Within r²SCAN shifted to the HSE06 gap, Mg2Al4Si5O18 (Cccm) is found to have a long-wavelength refractive index of 1.50, an electronic part of the relative permittivity (ε<sub>el</sub>) of 2.26, an index of refraction n for 589 nm light of 1.51, a birefringence Δn at long wavelengths of 0.011, a birefringence at 589 nm of 0.011 and an Abbe number V<sub>d</sub> of 81. In the lab, it shows a refractive index of 1.54 (cordierite, at 589 nm) and a size of the birefringence of 0.008 (cordierite, at 589 nm).
RhGeTe (Pbca) was studied in r²SCAN shifted to the HSE06 gap, where its long-wavelength refractive index equals 4.50, its electronic part of the relative permittivity (ε<sub>el</sub>) equals 20.3, its index of refraction n for 589 nm light equals 4.90, its birefringence Δn at long wavelengths equals 0.510, its birefringence at 589 nm equals 0.599 and its energy at which direct absorption first reaches 1 per micrometre equals 1.27 eV.
CrBiO<sub>4</sub> (Cmmm) was studied in r²SCAN+U shifted to the HSE06 gap, where its long-wavelength refractive index equals 2.40, its electronic part of the relative permittivity (ε<sub>el</sub>) equals 5.78, its index of refraction n for 589 nm light equals 2.62, its birefringence Δn at long wavelengths equals 0.185, its birefringence at 589 nm equals 0.213 and its energy at which direct absorption first reaches 1 per micrometre equals 2.47 eV.
VCu<sub>3</sub>TeS<sub>3</sub> (R3m) was studied in r²SCAN shifted to the HSE06 gap, where its long-wavelength refractive index equals 2.85, its electronic part of the relative permittivity (ε<sub>el</sub>) equals 8.13, its index of refraction n for 589 nm light equals 3.59, its birefringence Δn at long wavelengths equals 0.119, its birefringence at 589 nm equals 0.261 and its energy at which direct absorption first reaches 1 per micrometre equals 2.16 eV.
SnTi<sub>3</sub>Y<sub>4</sub>O<sub>14</sub> (R-3m) was studied in r²SCAN shifted to the HSE06 gap, where its long-wavelength refractive index equals 2.10, its electronic part of the relative permittivity (ε<sub>el</sub>) equals 4.42, its index of refraction n for 589 nm light equals 2.16, its birefringence Δn at long wavelengths equals 0.041, its birefringence at 589 nm equals 0.050 and its Abbe number V<sub>d</sub> equals 29.
Within r²SCAN shifted to the HSE06 gap, ThSe<sub>2</sub>O<sub>7</sub> (P2<sub>1</sub>/c) is found to have a long-wavelength refractive index of 1.84, an electronic part of the relative permittivity (ε<sub>el</sub>) of 3.39, an index of refraction n for 589 nm light of 1.87, a birefringence Δn at long wavelengths of 0.038, a birefringence at 589 nm of 0.041 and an Abbe number V<sub>d</sub> of 43.
Within r²SCAN shifted to the HSE06 gap, Na<sub>4</sub>O<sub>2</sub>F<sub>6</sub> (P-1) is found to have a long-wavelength refractive index of 2.06, an electronic part of the relative permittivity (ε<sub>el</sub>) of 4.25, an index of refraction n for 589 nm light of 2.62, a birefringence Δn at long wavelengths of 0.893, a birefringence at 589 nm of 1.921 and an energy at which direct absorption first reaches 1 per micrometre of 1.51 eV.
TcFr<sub>4</sub>O<sub>5</sub> (I4) was studied in r²SCAN shifted to the HSE06 gap, where its long-wavelength refractive index equals 1.96, its electronic part of the relative permittivity (ε<sub>el</sub>) equals 3.86, its index of refraction n for 589 nm light equals 2.25, its birefringence Δn at long wavelengths equals 0.139, its birefringence at 589 nm equals 0.437 and its energy at which direct absorption first reaches 1 per micrometre equals 2.08 eV.
TlRb<sub>2</sub>CsBr<sub>4</sub> (P2/m) was studied in r²SCAN+rVV10 shifted to the HSE06 gap, where its long-wavelength refractive index equals 1.74, its electronic part of the relative permittivity (ε<sub>el</sub>) equals 3.02, its index of refraction n for 589 nm light equals 1.78, its birefringence Δn at long wavelengths equals 0.009, its birefringence at 589 nm equals 0.010 and its Abbe number V<sub>d</sub> equals 26.
Within r²SCAN+rVV10 shifted to the HSE06 gap, TeSe<sub>2</sub> (P1) is found to have a long-wavelength refractive index of 3.48, an electronic part of the relative permittivity (ε<sub>el</sub>) of 12.1, an index of refraction n for 589 nm light of 4.78, a birefringence Δn at long wavelengths of 0.954, a birefringence at 589 nm of 1.699 and an energy at which direct absorption first reaches 1 per micrometre of 1.82 eV.
SnIrMgSc (F-43m) was studied in r²SCAN shifted to the HSE06 gap, where its long-wavelength refractive index equals 4.19, its electronic part of the relative permittivity (ε<sub>el</sub>) equals 17.6, its index of refraction n for 589 nm light equals 5.19, its energy at which direct absorption first reaches 1 per micrometre equals 1.45 eV, its theoretical absorption edge offset above E<sub>g</sub> equals 0.40 eV and its energy at which direct absorption first reaches 10 per micrometre equals 1.87 eV.
Within r²SCAN shifted to the HSE06 gap + SOC, CuBiSrS<sub>3</sub> (Cmcm) is found to have a long-wavelength refractive index of 2.93, an electronic part of the relative permittivity (ε<sub>el</sub>) of 8.56, an index of refraction n for 589 nm light of 3.60, a birefringence Δn at long wavelengths of 0.240, a birefringence at 589 nm of 0.768 and an energy at which direct absorption first reaches 1 per micrometre of 1.79 eV.
TaRhSr<sub>2</sub>O<sub>6</sub> (I4/m) was studied in r²SCAN shifted to the HSE06 gap, where its long-wavelength refractive index equals 2.21, its electronic part of the relative permittivity (ε<sub>el</sub>) equals 4.86, its index of refraction n for 589 nm light equals 2.27, its birefringence Δn at long wavelengths equals 0.002, its birefringence at 589 nm equals 0.008 and its Abbe number V<sub>d</sub> equals 24.
Within r²SCAN+rVV10 shifted to the HSE06 gap, SnSc<sub>2</sub>Se<sub>4</sub> (Fd-3m) is found to have a long-wavelength refractive index of 3.38, an electronic part of the relative permittivity (ε<sub>el</sub>) of 11.4, an index of refraction n for 589 nm light of 2.79, an energy at which direct absorption first reaches 1 per micrometre of 1.33 eV, a theoretical absorption edge offset above E<sub>g</sub> of 0.19 eV and an energy at which direct absorption first reaches 10 per micrometre of 1.33 eV.
Within r²SCAN shifted to the HSE06 gap, MoMgSr<sub>2</sub>O<sub>6</sub> (I4/m) is found to have a long-wavelength refractive index of 2.16, an electronic part of the relative permittivity (ε<sub>el</sub>) of 4.67, an index of refraction n for 589 nm light of 2.25, a birefringence Δn at long wavelengths of 0.003, a birefringence at 589 nm of 0.003 and an Abbe number V<sub>d</sub> of 16.
Within r²SCAN shifted to the HSE06 gap, RuTa2(P2O7)3 (P21/c) is found to have a long-wavelength refractive index of 2.02, an electronic part of the relative permittivity (ε<sub>el</sub>) of 4.08, a birefringence Δn at long wavelengths of 0.294, a birefringence at 589 nm of 1.408, an energy at which direct absorption first reaches 1 per micrometre of 1.35 eV and a theoretical absorption edge offset above E<sub>g</sub> of 0.05 eV.